InCd2LiTe2Se2 (Fmm2); HSE06; mean bond length at the Se site for 4-fold coordination: 2.647 Å
TiGe3N4O2 (P1); r2SCAN; cell volume per atom: 14.6 Å^3/atom
MnSr2O3 (Immm); optPBE-vdW; enthalpy of formation: -2.61 eV/atom
HfCdN2 (I41/amd); PBEsol (remark: without LO-TO splitting); top zone-centre optical mode: 515 cm-1